{"compound": "Ba2YCu5S6", "space_group": "C2/m", "system": "+1.5% biaxial strain in the (100) plane, other dimensions held", "method": "MACE-MPA-0 (machine-learned potential)", "energy difference ΔE with respect to the unstrained lattice [meV per atom]": 3.899, "average in-plane stress (tensile positive) [GPa]": 1.938}
{"compound": "Sc8AlInN10", "space_group": "P4/m", "system": "+4.5% shear strain between [110] and [001]", "method": "PET-OMat-S (machine-learned potential)", "energy difference ΔE with respect to the unstrained lattice [meV per atom]": 10.94, "τ [GPa]": 6.845}
{"compound": "Pt3Ni3Sn2", "space_group": "P-4m2", "system": "-1.6% uniaxial strain along [110]", "method": "PET-MAD-S 1.6 (machine-learned potential)", "energy difference ΔE with respect to the unstrained lattice [meV per atom]": 2.589, "axial stress under uniaxial loading (tensile positive) [GPa]": -3.654}
{"compound": "trigonal cesium gold sulfide Cs4Au6S5", "space_group": "#157", "system": "+1.5% [0001] uniaxial strain, lateral dimensions fixed", "method": "PBEsol", "energy difference ΔE with respect to the unstrained lattice [meV per atom]": 0.291, "axial stress under uniaxial loading (tensile positive) [GPa]": 0.188}
{"compound": "rhombohedral SnPbSTe", "space_group": "#160", "system": "biaxially strained by +1.2% in the (0001) plane", "method": "PBE", "energy difference ΔE with respect to the unstrained lattice [meV per atom]": 1.901, "average in-plane stress (tensile positive) [GPa]": 0.819}
{"compound": "α-GaN", "system": "biaxially strained by -0.75% in the (0001) plane", "method": "GFN1-xTB (tight binding)", "energy difference ΔE with respect to the unstrained lattice [meV per atom]": 0.992, "average in-plane stress (tensile positive) [GPa]": -1.650}
{"compound": "Mg2SnGeO6", "space_group": "R3", "system": "+1.5% shear strain between [0001] and [11-20]", "method": "RPBE+D3", "remark": "doubtful: it includes the strain energy of another functional's geometry", "energy difference ΔE with respect to the unstrained lattice [meV per atom]": 0.543}
{"compound": "TlSe-type TlInS2", "space_group": "I4/mcm", "system": "+4.5% shear strain between [001] and [100]", "method": "r2SCAN", "energy difference ΔE with respect to the unstrained lattice [meV per atom]": 1.591, "τ [GPa]": 0.446}
{"compound": "monoclinic ZnBe3O3Se", "space_group": "#6", "system": "uniaxial strain ∥ [100]: -0.75%", "method": "SevenNet-0+D3(BJ) (machine-learned potential)", "energy difference ΔE with respect to the unstrained lattice [meV per atom]": 0.183, "axial stress under uniaxial loading (tensile positive) [GPa]": -0.714}
{"compound": "skutterudite IrSb3", "system": "uniaxial strain ∥ [111]: -1.6%", "method": "PBEsol", "energy difference ΔE with respect to the unstrained lattice [meV per atom]": 2.882, "axial stress under uniaxial loading (tensile positive) [GPa]": -2.281}
{"compound": "rhombohedral ordered AlP0.5As0.5", "space_group": "#160", "system": "biaxially strained by +2% in the (0001) plane", "method": "PBEsol", "energy difference ΔE with respect to the unstrained lattice [meV per atom]": 8.861, "average in-plane stress (tensile positive) [GPa]": 3.240}
{"compound": "VSnS4", "system": "sheet, -2% biaxial strain in its plane", "method": "PET-OMat-S (machine-learned potential)", "energy difference ΔE with respect to the unstrained lattice [meV per atom]": 8.090, "average in-plane stress (tensile positive) [N/m]": -1.853}